According to r2SCAN, LaNiSb₂ (space group P4/nmm) (remark: has imaginary modes; without LO-TO splitting) has a maximum zone-center phonon frequency (no LO-TO splitting) of 203 cm-1.
According to r2SCAN+U, MnSc₂TiO₆ (space group P2₁/c) (remark: has imaginary modes; without LO-TO splitting) has a maximum zone-center phonon frequency (no LO-TO splitting) of 698 cm-1.